Calculated properties

hybrid DFT (HSE06) run on Ba2CaSn3O9 (space group Cmmm) finished: calculated lowest direct bandgap = 3.092 eV
GLLB-SC run on SnPtS4 (space group P2/m) finished: calculated lowest direct bandgap = 1.548 eV